DFT results

DFT (r2SCAN) predicts that Hf6ZnIn in P4/mmm has an In quadrupolar coupling magnitude of 15.6 MHz and an In NQR frequency ν_NQR (highest line) of 2.60 MHz.

r²SCAN+rVV10 gives Y5SbAs4 in I4/m a normalized first moment of the occupied As 4s projected density of states about EF of -10.39 eV, a per-atom electron population of the occupied As(4p) states of 4.0 and a normalized first moment of the occupied As 4p projected density of states about EF of -2.32 eV.

hybrid DFT (HSE06) gives CsFe3(SeO3)2F6 in P-3m1 a theoretical smallest direct gap of 3.82 eV.

DFT (r2SCAN) predicts that CaY8 in I4/mmm has a per-atom electron population of the occupied Y(4d) states of 2.1 and a normalized first moment of the occupied Y 4d projected density of states about EF of -0.92 eV.

r²SCAN+rVV10 predicts that Sn6SeS5 in C2/m has an average QTAIM atomic volume of Sn of 22.2 Å³, an average QTAIM atomic volume of Se of 29.1 Å³ and an average QTAIM atomic volume of S of 26.4 Å³.

DFT (r2SCAN) predicts that HfMnZn4 in F-43m has a largest sphere-integrated spin magnetisation of 3.50 Bohr magnetons.

DFT (r2SCAN) gives Dy5NiPb3 in P6_3/mcm a wavelength at the reflectance minimum of 560 nm and a reflectance at the local minimum of the reflection spectrum of 43 %.

DFT (r2SCAN) gives Ag2MnSiS4 in I-42m a ∂Eg/∂p of 29.4 meV/GPa, a theoretical change in band gap per unit volumetric strain of -1.90 eV, a theoretical direct-gap volume deformation potential aV of -1.31 eV, a logarithmic volume derivative of the magnetic moment of 0.07 and a bulk modulus of 64.6 GPa.

DFT (r2SCAN) gives Sc5GeTe4 in I4/m an unscreened plasma energy of the conduction electrons of 3.31 eV, a smallest principal value of unscreened ħω_p of 2.93 eV, a lowest plasmon frequency of 16.88 eV, an opaque-surface solar absorptance α_sol of 61 %, a visible transmittance T_vis at a film thickness of 10 nm of 43 % and a hyperbolic bandwidth of 0.00 eV.

r²SCAN+U+rVV10 gives CrSn2F6 in P-1 an electron effective mass at 12° from [1−11] of 0.89 m0, an effective electron mass at 22° to the b* axis of 1.3 m0 and an electron effective mass at 20° from [10−1] of 2.5 m0.

DFT (r2SCAN) predicts that Hf8Pd3Cu in P4/mmm has a plasma energy ħω_p of 3.75 eV, a r.m.s. Fermi speed of 4.21 ×10⁵ m/s, a ρ0 × λ of 16.2 ×10⁻¹⁶ Ω m², a ħω_p,min of 2.51 eV, a largest principal plasma frequency of 4.23 eV and a resistivity scaling figure of merit ρλ for the best axis of 12.9 ×10⁻¹⁶ Ω m².

DFT (r2SCAN) gives Mg4N2S in Cmcm an average partial charge on magnesium by Bader partitioning of 1.68 e, an average partial charge on nitrogen by Bader partitioning of -2.45 e and an average partial charge on sulfur by Bader partitioning of -1.81 e.

DFT (r2SCAN) predicts that La2Pd9Sn4 in P-3m1 has a plasma energy ħω_p of 4.13 eV, a r.m.s. Fermi speed of 5.18 ×10⁵ m/s, a ρ0 × λ of 16.0 ×10⁻¹⁶ Ω m², a ħω_p,min of 2.49 eV, a largest principal plasma frequency of 4.74 eV and a resistivity scaling figure of merit ρλ for the best axis of 12.5 ×10⁻¹⁶ Ω m².

DFT (r2SCAN) predicts that TaRu3 in P-6m2 has a first-neighbor distance r(Ru–Ru) of 2.62 Å and a first-neighbor distance r(Ta–Ta) of 2.75 Å.

r²SCAN+rVV10 predicts that La3AgSiTe7 in P63 has a shear elastic modulus of 24.4 GPa, an E of 62.4 GPa, a Poisson coefficient of 0.28, a density of 6.34 g/cm^3, a bulk modulus of 46.6 GPa and a universal anisotropy index (5G_V/GR + KV/KR − 6) of 0.01.

r²SCAN+rVV10 gives C12H17N3O7 in P-1 a volume per atom of 8.7 Å^3/atom.